We ran HSE06 hybrid DFT on Rb2GeBr2I2 in #139 (ε_biax = -1% in the (001) plane) and found that its electron effective mass is 0.20 electron masses. When Pd2TeSeO6 in #8 (-1% strain applied along the [010] axis) is calculated with HSE06 hybrid DFT, the electron effective mass is 0.79 electron masses. We ran DFT (PBEsol) on MgPdO3 in P63/mmc and found that its electron effective mass is 1.59 electron masses. We ran r2SCAN meta-GGA on CaTiF6 in Fm-3m (remark: doubtful) and found that its electron effective mass is 5.09 electron masses.